According to DD-r2SCANH, NaH₂BS₃O₁₂ in #1 has an excess of the smallest direct bandgap over the fundamental bandgap at the DD-r2SCANH level of 0.15 eV.
According to DD-r2SCANH with spin-orbit coupling, Cs6PtSeI2 in P4mm has an excess of the smallest direct bandgap over the fundamental bandgap at the DD-r2SCANH level of 0.04 eV.
At the DD-r2SCANH with spin-orbit coupling level, α-lead fluoride in #62 shows an excess of the smallest direct bandgap over the fundamental bandgap at the DD-r2SCANH level of 0.27 eV.
According to DD-r2SCANH with spin-orbit coupling, LiMg₄GaO₆ in #151 has an excess of the smallest direct bandgap over the fundamental bandgap at the DD-r2SCANH level of 0.00 eV.
According to DD-r2SCANH, calcium magnesium orthosilicate (CaMgSiO₄) in #2 has an excess of the smallest direct bandgap over the fundamental bandgap at the DD-r2SCANH level of 0.05 eV.
At the DD-r2SCANH level, LiScSiO4 in Cmcm shows an excess of the smallest direct bandgap over the fundamental bandgap at the DD-r2SCANH level of 0.17 eV.
According to DD-r2SCANH with spin-orbit coupling, LiCu₃TiS₄ in #215 has an excess of the smallest direct bandgap over the fundamental bandgap at the DD-r2SCANH level of 0.47 eV.
According to DD-r2SCANH with spin-orbit coupling, sodium orthoplumbate (Na₄PbO₄) in #2 has an excess of the smallest direct bandgap over the fundamental bandgap at the DD-r2SCANH level of 0.00 eV.
According to DD-r2SCANH with spin-orbit coupling, RbF·2H₂O in #140 has an excess of the smallest direct bandgap over the fundamental bandgap at the DD-r2SCANH level of 0.00 eV.
At the DD-r2SCANH with spin-orbit coupling level, CsAgCl2 in Cmcm shows an excess of the smallest direct bandgap over the fundamental bandgap at the DD-r2SCANH level of 0.38 eV.
According to DD-r2SCANH with spin-orbit coupling, LiBSe2 in I-42d has an excess of the smallest direct bandgap over the fundamental bandgap at the DD-r2SCANH level of 0.00 eV.
At the DD-r2SCANH with spin-orbit coupling level, CsInO₂ in #166 shows an excess of the smallest direct bandgap over the fundamental bandgap at the DD-r2SCANH level of 0.00 eV.
At the DD-r2SCANH with spin-orbit coupling level, Ga₄B₆O₁₅ in #146 shows an excess of the smallest direct bandgap over the fundamental bandgap at the DD-r2SCANH level of 0.28 eV.
According to DD-r2SCANH with spin-orbit coupling, chalcopyrite lithium indium telluride has an excess of the smallest direct bandgap over the fundamental bandgap at the DD-r2SCANH level of 0.00 eV.
At the DD-r2SCANH with spin-orbit coupling level, Ag₂TeS₃ in #9 shows an excess of the smallest direct bandgap over the fundamental bandgap at the DD-r2SCANH level of 0.00 eV.
At the DD-r2SCANH with spin-orbit coupling level, KAuS₂ in #127 shows an excess of the smallest direct bandgap over the fundamental bandgap at the DD-r2SCANH level of 0.39 eV.
According to DD-r2SCANH with spin-orbit coupling, Cs₂LiScF₆ in #225 has an excess of the smallest direct bandgap over the fundamental bandgap at the DD-r2SCANH level of 0.00 eV.
At the DD-r2SCANH with spin-orbit coupling level, KMgInSb₂ in #119 shows an excess of the smallest direct bandgap over the fundamental bandgap at the DD-r2SCANH level of 0.04 eV.
At the DD-r2SCANH with spin-orbit coupling level, Li₄AgI₅ in #82 shows an excess of the smallest direct bandgap over the fundamental bandgap at the DD-r2SCANH level of 0.00 eV.
According to DD-r2SCANH with spin-orbit coupling, NaGe₂N₃ in #8 has an excess of the smallest direct bandgap over the fundamental bandgap at the DD-r2SCANH level of 0.08 eV.
At the DD-r2SCANH with spin-orbit coupling level, Rb₅(AsO₄)(ClO₄)₂ in #160 shows an excess of the smallest direct bandgap over the fundamental bandgap at the DD-r2SCANH level of 0.00 eV.
According to DD-r2SCANH with spin-orbit coupling, Au₄BrCl₃ in #25 has an excess of the smallest direct bandgap over the fundamental bandgap at the DD-r2SCANH level of 0.07 eV.
At the DD-r2SCANH with spin-orbit coupling level, P2TeO4F6 in Fdd2 shows an excess of the smallest direct bandgap over the fundamental bandgap at the DD-r2SCANH level of 0.00 eV.
At the DD-r2SCANH level, KSiBO4 in I-4 shows an excess of the smallest direct bandgap over the fundamental bandgap at the DD-r2SCANH level of 0.00 eV.